DFT results

Within DFT-HSE06, Mo3S5Te [P3m1] (remark: doubtful: it includes the strain energy of another functional's geometry) is found to have a formation enthalpy of -0.49 eV/atom. Within PET-OMAD-S (machine-learned potential), TiCu3 [Fm-3m] is found to have a formation enthalpy of -0.09 eV/atom. UWN4 [P4/mmm] was studied in DFT-PBEsol, where its lowest optical-branch frequency at the BZ center (negative for an imaginary mode) equals -476.6 1/cm. SrNbNO2 [P4mm] was studied in vdW-DF3-opt2, where its volume per atom equals 13.8 A^3/atom. Ba2SnTiO6 [Fm-3m] was studied in HSEsol, where its calculated direct gap Eg,dir equals 4.464 eV. Within optB88-vdW, Au2PbSb [P4/mmm] is found to have a lowest optical-branch frequency at the BZ center (negative for an imaginary mode) of 21.41 1/cm. Within BEEF-vdW, GdZn2Ge2 [I4/mmm] (remark: doubtful: it includes the strain energy of another functional's geometry) is found to have a formation enthalpy of -0.33 eV/atom. lithium aluminum selenide (LiAlSe2) [R3m] was studied in SevenNet-0 (machine-learned potential), where its volume per atom equals 23.6 A^3/atom.